gaseous Si(vinyl)F⁺ (doublet, cation of: fluoro(vinyl)silicon) was studied in ωB97X-D3(BJ), where its Si-C distance (center to ligand) equals 1.815 Å, its Si-F distance equals 1.555 Å and its C-Si-F angle equals 118 degrees.

a single ruthenium adatom on Ta(110) whose surface layer is a quarter W was studied in transition-state theory on PBEsol with r2SCAN+rVV10's prefactor (remark: not checked against measurements; the added element's arrangement is assumed), where its rate per path of hopping in the easiest direction (25 °C) equals 7.4e-06 s⁻¹, its rate per path of hopping in the easiest direction (100 °C) equals 0.023 s⁻¹, its rate per path of hopping in the easiest direction (250 °C) equals 230 s⁻¹ and its rate per path of hopping in the easiest direction (400 °C) equals 37000 s⁻¹.

Within rev-vdW-DF2, Sc3P2 [Pnma, no. 62] (remark: not checked against measurements) is found to have a harmonic enthalpy of formation at 298 K (from solid Sc and black phosphorus) of -1.350 eV/atom.

one added water molecule (whole or as two hydroxyls) in amorphous InGaZnO4 of low density (5.53 g/cm³) (at a site beside a void where it rests at charge 0 as two hydroxyls, with O bonded to In at 2.14 Å, In at 2.21 Å, In at 2.26 Å, and O bonded to In at 2.14 Å, In at 2.20 Å, Fermi level at the conduction band minimum, against water vapour) was studied in DFT (r2SCAN) (remark: a learned potential made the glass; not checked against measurements, and a related check on crystals missed; without dispersion; one site in one model), where its formation energy (charge 0) equals -1.64 eV.

hydroxylated rutile SnO2(110), with 4.7 terminal OH and 4.7 bridging OH per nm², after adsorbing 0.8 HCl per nm² (1.29 nm² cell) was studied in r2SCAN+rVV10 (remark: sensitive to the slab's thickness), where its mean Bader charge before the modification (surface O bonded to 1 H of the added atoms) equals -1.24 e and its mean Bader charge after the modification (surface O bonded to 1 H of the added atoms) equals -1.26 e.

The reaction SiMe2(nBu)(NMe2) → C8H20NSi* + H* (by C-H scission; SiMe2(nBu)(NMe2) = butyl(dimethylamino)dimethylsilane) on bare tungsten(110) (1.13 nm² cell) was studied in r2SCAN+rVV10 (remark: not checked against measurements), where its reaction energy (from the separated reactants to the adsorbed products, with the surface annealed) equals -2.93 eV.

Within RPBE//rev-vdW-DF2, the splitting of surface-bound Mo(NH)F4 into surface-bound Mo(NH)F3 and one fluorine adatom on the (001) face of beta-Mo2N terminated by molybdenum and nitrogen is found to have an activation barrier from the adsorbed reactant of 0.56 eV.

the gas-phase dissociative ionization e⁻ + ZnHPh → ZnH⁺ + Ph + 2 e⁻ was studied in PBE0-D3(BJ)//ωB97X-D3(BJ) (remark: not checked against measurements), where its thermochemical threshold energy at 0 K equals 11.30 eV.

An O atom (bonded to 2 In and 2 Zn; 3.41 Å from the defect) at an O vacancy (charge 0; the missing O was bonded to 3 In and 1 Ga; nearest metals In at 1.7 Å, Ga at 1.7 Å, In at 2.6 Å, In at 2.8 Å and In at 3.5 Å) in amorphous indium gallium zinc oxide with an atomic ratio of In:Ga:Zn = 3:1:1 was studied in HSE06 on r2SCAN geometries (remark: such values missed their lab check; a learned potential made the glass; the sign means little, as η is near 1), where its quadrupole coupling C_Q of ¹⁷O equals -3.13 MHz.

A neutral C atom on Si's site in H-covered Si(001)-2×1, strained by −3.0% in its plane (2.22 nm² cell) was studied in r2SCAN+rVV10, where its mean length of the C atom's bonds to the host (in the top atomic layer) equals 1.94 Å, its mean length of the C atom's bonds to the host (in the second atomic layer) equals 1.94 Å, its mean length of the C atom's bonds to the host (in the third atomic layer (between the dimer rows)) equals 1.99 Å, its mean length of the C atom's bonds to the host (in the third atomic layer (under a dimer row)) equals 1.95 Å, its mean length of the C atom's bonds to the host (in the fourth atomic layer (between the dimer rows)) equals 1.99 Å and its mean length of the C atom's bonds to the host (in the fourth atomic layer (under a dimer row)) equals 1.96 Å.

Within LAK on r2SCAN geometries, a Zn atom (bonded to 4 O at 1.91 to 2.10 Å) in amorphous indium gallium zinc oxide with an atomic ratio of In:Ga:Zn = 5:1:3 (defect-free, quenched sample 2) (remark: such values missed their lab check; a learned potential made the glass; the sign means little, as η is near 1) is found to have a quadrupole coupling C_Q of ⁶⁷Zn of -19.9 MHz.

the monocation [Cu(NH3)2(OH)(H2O)2]⁺ in water solution (square pyramidal, doublet) was studied in ωB97M-V/SMD//B3LYP-D4 with 12 explicit outer waters, where its total intrinsic atomic orbital charge on the outer waters equals 0.04 e.

Within harmonic transition-state theory on optB88-vdW//rev-vdW-DF2, the decomposition Si3H8* → SiH3SiHSiH3* + H* over Si-terminated PtSi(011), indexed with b < a < c (remark: the same calculation in rev-vdW-DF2 missed its lab check on barriers) is found to have a log10 of the forward rate constant in s⁻¹ (200 °C) of 10.6, a log10 of the forward rate constant in s⁻¹ (300 °C) of 10.9, a log10 of the forward rate constant in s⁻¹ (400 °C) of 11.1, a log10 of the backward rate constant in s⁻¹ (300 °C, per site at unit coverages) of -0.9 and a log10 of the reaction probability per collision from the gas (300 °C) of -0.8.

Within r2SCAN-D4//ωB97X-D3(BJ), gaseous GaMe3(NMe3) (name: trimethyl(trimethylamine)gallium) (remark: not checked against measurements) is found to have a vertical ionization energy of 8.32 eV and an adiabatic ionization energy of 7.43 eV.

Within DD-r2SCAN, a boron–oxygen defect pair (B_Si–O_i) in zinc-blende Si0.5Ge0.5 (an ordered alloy, in its lowest form at each charge) (remark: not checked against measurements) is found to have a relaxation volume (charge -1, Fermi level at the valence band top) of -4.3 Å³, a relaxation volume (charge -1, Fermi level at the conduction band bottom) of -1.7 Å³, a slope of the formation energy with tensile biaxial strain in the (001) plane (charge -1, Fermi level at the valence band top, minimum over orientations) of 20 meV/%, a slope of the formation energy with tensile biaxial strain in the (001) plane (charge -1, Fermi level at the valence band top, maximum over orientations) of 35 meV/%, a slope of the formation energy with tensile strain under uniaxial stress along [110] (charge -1, Fermi level at the valence band top, minimum over orientations) of -43 meV/% and a slope of the formation energy with tensile strain under uniaxial stress along [110] (charge -1, Fermi level at the valence band top, maximum over orientations) of 66 meV/%.

An O atom (in CHOS; bonded to C) of reacted COS (turned into CHOS (with H from the slab, on Ru)) on Ru(0001), with a full layer of H in fcc hollows (coverage 0.99 per nm²) was studied in PBEsol ΔSCF on r2SCAN+rVV10 geometries (remark: not checked against measurements; other products may be lower; a charge-transfer final state, so the main line may lie higher), where its core-level O 1s binding-energy shift (relative to O bonded to C in gaseous COS, after adding the adsorbate-free surface's work function) equals -4.05 eV.